Crystal  Symmetry  System  Method  Remark  Result
hexagonal MgPtSn  P$\bar{6}$2m  Ni replacing Pt (next to 3 Mg and 6 Sn), 1 in every 9 substituted  PBEsol  -  substitution energy 0.75 eV
trigonal LaAu$_{2}$ZnGa$_{2}$ (11$\bar{2}$0)  P$\bar{3}$m1  thickness t = 6.6 Å  PBEsol  -  surface energy 1.11 J/m2
tetragonal Pd$_{4}$Cu$_{3}$As  I4/mmm  Ga replacing As, 1 in every 4 substituted  HSE06  -  density of states within about 0.4 eV of the Fermi level 0.269 states/eV per atom
MoCoNi  P3m1  (11-20) surface, 5.2 Å film  EAM (force field)  -  surface energy 2.01 J/m2
tetragonal Ag$_{2}$WSe$_{4}$  I$\bar{4}$2m  isolated sheet, N = 2 layers  HISS  -  computed band gap 1.93 eV
monoclinic Bi$_{2}$SbGaTe$_{6}$  Pm  -  rVV10  without LO-TO splitting  highest zone-center phonon frequency 158 cm-1
VRu2Zn  Immm  -  r2SCAN+SOC  -  density of states within about 0.4 eV of the Fermi level 0.787 states/eV per atom
alpha-CuI$_{2}$O$_{6}$  -  N replacing O (site 3 of 6), 1 in every 24 substituted  SevenNet-l3i5 (machine-learned potential)  -  substitution energy 3.85 eV
tetragonal Zr$_{4}$NiP  P4/mcc  -  HSE06  doubtful: it includes the strain energy of another functional's geometry  formation energy -0.70 eV/atom
tetragonal LaRhNiAl$_{2}$ (100)  P4/nmm  thickness t = 4.3 Å  HSE06  -  computed band gap 0.00 eV
monoclinic MnAsSe (001)  P2$_{1}$/c  thickness t = 5.3 Å  HISS  -  computed band gap 0.00 eV
Pt4CuGa  C2/m  (100) surface, 22.0 Å film  PBEsol  -  surface energy 1.99 J/m2
monoclinic Zr$_{3}$PdZn$_{8}$  Cm  neutral Zn vacancy defect (site 1 of 4), 36-atom host supercell  r2SCAN  -  density of states within about 0.4 eV of the Fermi level 0.570 states/eV per atom
orthorhombic Y$_{4}$Ga$_{3}$Al  Pmm2  -  LDA  -  density of states within about 0.4 eV of the Fermi level 0.876 states/eV per atom
tetragonal MgGa$_{2}$GeN$_{4}$ (100)  I$\bar{4}$2m  thickness t = 11.4 Å  PBEsol  -  ionization energy 5.95 eV
trigonal HfZr$_{2}$SnSe$_{8}$  P$\bar{3}$m1  Pb replacing Sn, 1 in every 4 substituted  rMS-RPBEl  doubtful: it includes the strain energy of another functional's geometry  substitution energy 1.16 eV